DFT results

crystal	system	functional	remark	EB(Si 2p3/2) (adsorbate-free surface E_vac = 0, calibrated to one experimental line) [eV]
clean m-HfO₂(001)	Si atom (bonded to 4 O, and to O of the surface) of intact adsorbed Si(OEt)4, surface coverage 0.95 nm⁻²	PBEsol ΔSCF on r2SCAN+rVV10 geometries	its lab check passed, but had no case like this; the surface is metastable, as it has a lower form; partly dissociated, with a bond stretched by over 18%; at best metastable, as a reacted form is lower	107.86